First-principles data

| crystal | case | method | remark | E$_B$(O 1s) (adsorbate-free surface E$_{vac}$ = 0, calibrated to one experimental line) [eV] | ΔE$_B$(O 1s) relative to the substrate line [eV] | initial-state term of ΔE$_B$(O 1s) relative to the substrate line [eV] | relaxation contribution to the O 1s chemical shift with respect to the substrate peak [eV] |
|---|---|---|---|---|---|---|---|
| hydroxylated (001) face of monoclinic-phase HfO$_2$ bearing 7.6 bridging OH groups per square nanometer | surface O atom (bonded to H and 2 Hf, and to Hf of the adsorbate; 0.1 Å above the adsorbate-free surface's top heavy atom) beside intact adsorbed HfCl4, adsorption density 0.95 nm⁻² | r²SCAN ΔSCF on r²SCAN+rVV10 geometries | its lab check passed, but had no case like this; partly dissociated, with a bond stretched by over 18% | 537.27 | 1.97 | 1.01 | 0.96 |